Calculated properties

rev-vdW-DF2 run on hydroxylated α-Al2O3(0001) slab bearing 15.3 bridging OH per square nanometer of surface, band of the antisymmetric Hf-Cl stretch of Cl bonded to Hf (one mode per cell) at the reacting site before the step O-H* + O-HfCl3* → (O)2HfCl2* + HCl (earlier: HfCl4 binds at O-H and loses Cl as HCl), slab model with a cell area of 1.4 nm² (remark: such values missed their lab check in r2SCAN+rVV10; less sure, as it couples to atoms that were held) finished: harmonic wavenumber = 299 cm-1
rev-vdW-DF2 run on a-SiO2 (4.1 OH/nm²), band of the Si-O stretch of OH bonded to Si (mixed with the Si-O stretch of O bonded to Hf and Si; motion of the slab's own bonds; 2 modes per cell) at the reacting site after the step O-H* + O-Hf(C5H5)(NMe2)2* → (O)2Hf(C5H5)(NMe2)* + HNMe2 (earlier: HfCp(NMe2)3 binds at O-H and loses NMe2 as HNMe2), slab model with a cell area of 1.5 nm² (remark: not checked against measurements; one small patch, and a learned potential made the glass; the product may have lower forms) finished: infrared intensity (per cell, field normal to the surface) = 3.1 km/mol
DFT (r2SCAN) run on nitrogen at the Σ3 (112)[1-10] symmetric tilt grain boundary in fcc rhodium, area per solute atom of 0.71 nm² (remark: not checked against measurements) finished: free-surface segregation energy from an interstitial site in bulk Rh (negative if bound) (solute at its most stable site on either fracture surface) = -2.43 eV
hybrid DFT (HSE06) run on V_GaH_2 near the interface of amorphous SiO2 on amorphous InGaZnO4, depth in a-InGaZnO4 = 2.6 Å, relative to interface 1 (remark: one site in one model; the defect moves or rebonds away from this site; includes a wider rearrangement of the stack; an unsure charge correction; not checked against measurements) finished: binding energy (positive if bound) relative to 2 free H atoms (charge +3 before and after) = 9.09 eV, binding energy (positive if bound) relative to 2 free H atoms (Fermi level at the VBM of amorphous InGaZnO4) = 10.48 eV
optB86b-vdW run on a parallel bilayer of BN in Ab Ab stacking, at -2% biaxial strain, sites lettered from the bottom, anions in capitals (remark: not checked against measurements; sensitive to the choice of valence shells) finished: energy relative to Ab Bc stacking = 25.53 meV per unit cell, interlayer spacing between the facing atomic planes = 3.525 Å
r²SCAN-D4/SMD//B3LYP-D4 with 12 explicit outer waters run on reaction [Zn(H2PO4)(H2O)5]⁺(aq) ⇌ [Zn(HPO4)(H2O)5](aq) + H⁺(aq), ligand, in any protonation state: phosphate (remark: the same calculation in ωB97M-V/SMD missed its lab check; the method's mean absolute error on like measurements is 2.6 log units) finished: pKa at 25 °C = 0.0
DFT (r2SCAN) run on wurtzite-structure AlN with 8.33% of its cation sites occupied by Lu, (0001) film, -2% epitaxial strain, one Al44Lu4N48 SQS supercell, single-domain state (remark: not checked against measurements) finished: elastic constant C11 = 398 GPa, elastic constant C12 = 164 GPa, elastic constant C13 = 120 GPa, elastic constant C33 = 381 GPa, elastic constant C44 = 103 GPa
transition-state theory on PBEsol with r²SCAN+rVV10's prefactor run on single Ru adatom on 1.5% biaxially tensile-strained Cu(110) (remark: not checked against measurements; the adatom is metastable, as it's lower once it enters or rearranges the surface) finished: rate per path of hopping in the easiest direction (25 °C) = 130000 s⁻¹, rate per path of hopping in the easiest direction (100 °C) = 3.9e+06 s⁻¹, rate per path of hopping in the easiest direction (250 °C) = 1.8e+08 s⁻¹, rate per path of hopping in the easiest direction (400 °C) = 1.5e+09 s⁻¹
PBE0-D3(BJ)//ωB97X-D3(BJ) run on the gas-phase dissociation RuH2(CO) → RuH2 + CO (remark: not checked against measurements) finished: bond dissociation energy at 0 K = 2.54 eV
RPBE//rev-vdW-DF2 run on surface step SiH4* + Br* → SiH3* + HBr* on the (110) face of molybdenum (remark: not checked against measurements) finished: reaction energy (each species adsorbed separately) = 2.12 eV
r²SCAN+rVV10 run on clean AlAs(110) slab, reaction InCl(g) → InCl* (adsorption of a growth species), computational cell spanning 1.36 nm^2 finished: change in the cell's outward dipole (with the molecule adsorbed, from the slab before adsorption) = 0.12 e Å
rev-vdW-DF2 run on HCOO adsorbed on Ru(0001) precovered with 1.3 (EtCp) per nm², 1.59 nm² cell finished: shortest bond from adsorbate O to surface Ru = 2.13 Å, longest O-C bond length within the adsorbate = 1.27 Å, C-H bond length within the adsorbate = 1.11 Å